At the HSEsol level, tetragonal SrPb₇Al₁₆Te₃₂ in I422, #97 shows a mean atomic volume of 31.1 Å³ per atom.